α-cristobalite SiO2(101) surface with a single-silanol density of 4.9 nm⁻², reaction O-SiH(NMe2)2* → O-SiH(NMeCH2)* + HNMe2 (hydrogen transfer between ligands; following O-H* + SiH(NMe2)3 → O-SiH(NMe2)2* + HNMe2; the grafted Si is bonded to one O of the surface), 1.63 nm² cell by transition-state theory on ωB97M-V//r2SCAN+rVV10 with a CCSD(T) cluster correction (remark: not checked against measurements; a lower path may exist) -> log10 k (k in s⁻¹) at 100 °C -23.1, log10 k (k in s⁻¹) at 200 °C -15.6, log10 k (k in s⁻¹) at 300 °C -10.7, log10 k (k in s⁻¹) at 400 °C -7.2
Ge(100)-(2×1), with one OH and one H on each dimer, and every OH on the same side of the row, reaction O-H* + AlCl3 → O-AlCl2* + HCl (first ligand exchange), 1.28 nm² cell by transition-state theory on ωB97M-V//r2SCAN+rVV10 with a CCSD(T) cluster correction (remark: r2SCAN+rVV10 missed its lab check on barriers; the products lie above the transition state) -> log10 of the rate constant in s⁻¹ from the adsorbed state at 100 °C 0.7, log10 of the rate constant in s⁻¹ from the adsorbed state at 200 °C 3.2, log10 of the rate constant in s⁻¹ from the adsorbed state at 300 °C 4.8, log10 of the rate constant in s⁻¹ from the adsorbed state at 400 °C 5.9